Calculations on interstitial H near the interface of Al2O3 on cation-terminated In0.5Ga0.5As(001) (7.3 Å into the In0.5Ga0.5As from interface 1, the upper cation-terminated (001) face of In0.5Ga0.5As against Al2O3, bonded to 1 As at charge +1, bonded to 1 Ga at charge -1) with TASK (remark: one site in one model; one charge is only metastable; the same calculation in HSE06 missed its lab check) yield a transition level above valence band of In0.5Ga0.5As (+1/0) of 1.02 eV.